Simulation summary

r2SCAN meta-GGA gives CeHN in F-43m a nearest neighbours (Ce–H) of 2.35 Å and a nearest neighbours (Ce–N) of 2.35 Å.
r2SCAN meta-GGA predicts that GaGePt2 in P21/m has a field gradient Vzz (Ga) of -4.26 ×10²¹ V/m², a field gradient's asymmetry (Ga) of 0.83, a quadrupole coupling size (Ga) of 17.6 MHz, a highest NQR line (Ga) of 9.77 MHz, a field gradient Vzz (Ge) of -7.48 ×10²¹ V/m² and a field gradient's asymmetry (Ge) of 0.76.
r2SCAN+rVV10 gives InSe5Sn4 in Immm a permittivity at 633 nm (ε1) of 15 and a permittivity at 633 nm (ε2) of 29.
HSE06 hybrid DFT predicts that FeLiO14P4V in P1 has a computed least direct gap of 3.04 eV.
r2SCAN+rVV10 gives CaLaPTe in R3m an energy of formation of -1.82 eV/atom.
r2SCAN+rVV10 predicts that BiInSn2Te5 in Cmc21 has a band centre from the valence band top (filled shells, Te 5p) of -2.15 eV.
r2SCAN meta-GGA gives Cu2InSe4Zn in I-42m an absorption of a small sphere in water (400 to 700 nm) of 5.0 μm²/μm³ and an absorption of a small sphere in water (700 to 1350 nm) of 17 μm²/μm³.
r2SCAN meta-GGA predicts that CoGa2La2 in P-1 has an elastic constant (C44) of 26.8 GPa, an elastic constant (C55) of 35.2 GPa, an elastic constant (C66) of 18.1 GPa, an elastic constant (C14) of -0.1 GPa, an elastic constant (C15) of -6.2 GPa and an elastic constant (C16) of -6.6 GPa.
r2SCAN meta-GGA gives monoclinic RbTaO3 in C2/m a bulk over shear modulus of 2.62, a longitudinal sound speed of 4.29 km/s, a transverse sound speed of 2.16 km/s, a mean sound speed of 2.42 km/s, a Debye temperature of 282 K and a minimum lattice thermal conductivity of 0.73 W/(m K).
r2SCAN+U predicts that Li2CoFeO4 in C2/c has an energy above hull of 92 meV/atom and a density of 4.44 g/cm³.
r2SCAN shifted to the HSE06 gap gives InO6ReSr2 in P21/c a computed onset above band gap of 0.16 eV, an onset of direct absorption at 10 per μm of 1.49 eV, a direct absorption at 589 nm of 1.1 per μm and an efficiency of an ideal solar cell 0.5 μm thick by direct absorption of 16.9 %.
r2SCAN meta-GGA gives CaLaAl2Si2 in P-3m1 a plasma frequency of 3.45 eV, a rms Fermi velocity of 4.94 ×10⁵ m/s, a resistivity times mean free path of 22.1 ×10⁻¹⁶ Ω m², a lowest plasma frequency of 3.11 eV, a highest plasma frequency of 3.61 eV and a resistivity times mean free path along best axis of 19.9 ×10⁻¹⁶ Ω m².
r2SCAN meta-GGA gives Ni9Sb2Sn in P4/mmm a volume of 12.6 Å³/atom.
r2SCAN+rVV10 gives Ag2BaGeS2Se2 in Fmm2 an electron density of states mass of 0.20 m_e, an effective density of conduction states at 300 K of 2.3e+18 per cm³, a distance to the next conduction band of 2.00 eV, a hole mass of 0.50 m_e, a hole density of states mass of 0.51 m_e and an effective density of valence states at 300 K of 9.2e+18 per cm³.
r2SCAN+rVV10 shifted to the HSE06 gap predicts that C17H15N2O2 in Cc has a computed onset above band gap of 1.18 eV, an onset of direct absorption at 10 per μm of 3.21 eV, a direct absorption at 589 nm of 0.00 per μm and an efficiency of an ideal solar cell 0.5 μm thick by direct absorption of 2.5 %.
r2SCAN+rVV10 predicts that AuBaTe2 in I-42d has an electrons per atom (filled shells, Ba 5p) of 6.0, a band centre from the Fermi level (filled shells, Ba 5p) of -13.84 eV, an electrons per atom (filled shells, Au 5d) of 9.7, a band centre from the Fermi level (filled shells, Au 5d) of -4.62 eV, an electrons per atom (filled shells, Te 5s) of 1.9 and a band centre from the Fermi level (filled shells, Te 5s) of -11.26 eV.
r2SCAN+rVV10 gives AsSe6Sn3 in P21/m an energy of formation of -0.33 eV/atom.
r2SCAN+rVV10 gives La4MnSe7 in Cm an electrons per atom (filled shells, La 5d) of 1.8, an electrons per atom (filled shells, La 4f) of 0.2, a band centre from the valence band top (filled shells, La 4f) of -1.36 eV, an electrons per atom (filled shells, Mn 3d) of 5.3, a band centre from the valence band top (filled shells, Mn 3d) of -2.72 eV and an electrons per atom (filled shells, Se 4p) of 4.7.
r2SCAN meta-GGA predicts that As2Ca2Rh in C2/m has a reflectance (450 nm) of 35 %, a reflectance (550 nm) of 38 %, a reflectance (633 nm) of 39 % and a reflectance (650 nm) of 42 %.
r2SCAN+rVV10 predicts that NpBr2Cl2 in Cmmm has a nearest neighbours (Np–Br) of 2.66 Å and a nearest neighbours (Np–Cl) of 2.70 Å.
r2SCAN meta-GGA predicts that Cu3GeSe4 in I-42m has an absorption of a small sphere in water (400 to 700 nm) of 12 μm²/μm³ and an absorption of a small sphere in water (700 to 1350 nm) of 13 μm²/μm³.
r2SCAN+rVV10 predicts that CaH12O12P6Sn in R-3 has a bulk modulus of 17 GPa.
r2SCAN meta-GGA gives V12NiSi3 in Pmmm an energy of formation of -0.42 eV/atom.
r2SCAN+rVV10 shifted to the HSE06 gap gives C14H12BrNO4 in C2 a refractive index at long wavelengths of 1.76, an electronic permittivity of 3.09, a refractive index at 589 nm of 1.80, a birefringence at long wavelengths of 0.303, a birefringence at 589 nm of 0.340 and a Abbe number of 25.
r2SCAN meta-GGA gives Au2Cu in C2/m an electrons per atom (filled shells, Cu 3d) of 9.8, a band centre from the Fermi level (filled shells, Cu 3d) of -2.54 eV, an electrons per atom (filled shells, Au 5d) of 9.8 and a band centre from the Fermi level (filled shells, Au 5d) of -4.54 eV.
r2SCAN+U predicts that Be2F6Fe in C2/c has a hole mass (along c) of 14 m_e.
r2SCAN meta-GGA gives Au3Sr2 in Immm an interband ε2 (0.5 eV) of 37, an interband ε2 (0.75 eV) of 32, an interband ε2 (1 eV) of 22, an interband ε2 (1.25 eV) of 14, an interband ε2 (1.5 eV) of 14 and an interband ε2 (2 eV) of 11.
r2SCAN+rVV10 gives AcNpSe4Tl2 in P2/m a volume of 32.0 Å³/atom.
r2SCAN meta-GGA gives La2PdPt in Amm2 an absorption of a small sphere in water (400 to 700 nm) of 17 μm²/μm³ and an absorption of a small sphere in water (700 to 1350 nm) of 8.6 μm²/μm³.
r2SCAN meta-GGA predicts that Ba2YBiO6 in C2/m has a hole mass (along c) of 2.5 m_e, a hole mass (along b) of 2.6 m_e and a hole mass (normal to the bc plane) of 3.2 m_e.
r2SCAN+U predicts that Al18Ca3CrO48SiY9 in P1 has a volume of 10.8 Å³/atom.
r2SCAN meta-GGA predicts that La4GaSnO in Cmcm has a states at Fermi level with spin-orbit coupling of 0.73 per eV per atom.